Calculated properties

Crystal, Symmetry, Case, Theory, D(E) averaged from about 0.2 eV below to about 0.2 eV above E_F [states/eV per atom]
BaSrRuO4, I4mm, -4.5% (001) biaxial strain, LAK, 0.379